First-principles data

According to DD-RSH-CAM, a Gd substitutional on Ti (Gd_Ti) in rhombohedral BaTiO3 (#160) has a distance between Gd and its nearest neighbor O in the +1 charge state of 2.19 angstrom, an off-center displacement of Gd (charge state +1) of 0.19 angstrom, a distance between Gd and its nearest neighbor O in the -1 charge state of 2.21 angstrom and an off-center displacement of Gd (charge state -1) of 0.13 angstrom.
At the DFT (r2SCAN) level, an O atom (bonded to 1 In and 2 Ga; 3.48 Å from the defect) at interstitial H (charge +1; as a hydroxyl; nearest metals Zn at 2.4 Å, In at 2.6 Å, Zn at 2.8 Å, Ga at 3.2 Å and Ga at 3.4 Å) in amorphous multicomponent oxide with In, Ga and Zn cations in a mole ratio of 3:2:1 (remark: not checked against measurements; a learned potential made the glass; without the cell's charged background, about 0.2 eV higher per unit of positive charge; with the core hole its sign may differ) shows an initial-state O 1s core-level binding energy shift relative to the O average in the defect-free film of 0.62 eV and an initial-state ΔBE(O 1s) vs. the same atom without the defect of 0.18 eV.
According to PBEsol on r²SCAN geometries, an extra Ga atom in amorphous SiOₓ with x = 1.75 (Fermi level at mid-gap) (remark: not checked against measurements; the glass is a bond-switching model) has a lowest-energy charge state of 1 e.
At the DFT (r2SCAN) level, an O atom (bonded to 1 In and 2 Zn; 2.84 Å from the defect) at an O vacancy with one H 2.7 Å away (charge -1; as H on metal; the missing O was bonded to 1 In and 3 Zn; the metals nearest to the vacant site are Zn at 1.6 Å, Zn at 1.8 Å, In at 2.0 Å, Zn at 2.2 Å and Zn at 3.1 Å) in amorphous In-Ga-Zn oxide (In:Ga:Zn = 5:1:6) (remark: not checked against measurements; a learned potential made the glass; it may ionize in a larger cell; metals trap two of the electrons, and in HSE06 such forms are almost never as stable as charge +1; without the cell's charged background, about 0.2 eV higher per unit of positive charge; with the core hole its sign may differ) shows an initial-state O 1s core-level binding energy shift relative to the O average in the defect-free film of -0.06 eV and an initial-state ΔBE(O 1s) vs. the same atom without the defect of -0.12 eV.
At the r²SCAN+rVV10 level, a C atom (bonded to H and 2 C, and to Si of the surface) of intact adsorbed CoCp2 on bare (010) surface of NiSi (space group Pnma, b < a and b < c) (adsorption density 0.89 nm⁻²) (remark: the thin slab distorts; the surface is metastable, as it has a lower form; partly dissociated, with a bond stretched by over 18%; a bond of the surface opens) shows an internuclear distance of the carbon-hydrogen bond of 1.09 angstrom, a minimum bond distance r_min(C–C) of 1.46 angstrom, a max. C-C bond distance of 1.50 angstrom, an adsorbate–substrate bond distance d(C–Si) of 1.99 angstrom and a height h above the top non-H atom of the adsorbate-free slab of 1.9 angstrom.
According to r²SCAN+rVV10, initially clean Ru(10-10) after adsorption of 4.4 I atoms per nm² (0.92 nm² supercell) (remark: from a provisional projection; r2SCAN+rVV10's magnetism here may be an artefact) has an initial mean ICOHP of intact Ru–Ru backbonds, surface Ru later bonded to 1 added I of -1.64 eV and a mean ICOHP per intact Ru–Ru back bond in the modified surface, surface Ru carrying 1 added I of -1.58 eV.
According to HISS + one-dimensional multiphonon theory with HSE06 coupling, a W substitutional on Ti (W_Ti) in rutile TiO2 (#136) (net magnetization 1 μB (q = +1), 2 μB (q = 0)) (remark: depends on the cell's size; from an extrapolated curve; other routes probably dominate; such values missed their lab check badly, and real capture can be far faster) has an electron capture cross section by direct multiphonon emission at 300 K for the defect in charge state +1 of 8.1e-16 cm².
According to PBE0-D3(BJ)/SMD//B3LYP-D4, aqueous H2O2 oxidation of Si–H in SiF3-H with F⁻ present (+3 explicit H2O, [preassociated etchant] = 1 M, stepwise oxidation) (remark: this method missed its lab check) has a relative Gibbs energy of transition state 4 with respect to the separated reactants, Si-F bond forming and H transfer, at 25 °C of 22.2 kJ/mol, a ΔG of adduct intermediate IM4 with respect to the separate reactants at 25 °C of 12.8 kJ/mol, a Gibbs energy of the fifth transition state relative to the separated reactants (H-O forms, Si-H breaks and O-O breaks, 25 °C) of 34.4 kJ/mol and a ΔG of the product complex vs. separated reactants (25 °C) of -476.5 kJ/mol.